Computed values

Tl2Hg2PdCl8 [C2/m] / r²SCAN+rVV10 / mean Bader basin volume (Tl): 29.2 Å³ / mean Bader basin volume (Hg): 22.2 Å³ / mean Bader basin volume (Pd): 17.8 Å³ / mean Bader basin volume (Cl): 27.3 Å³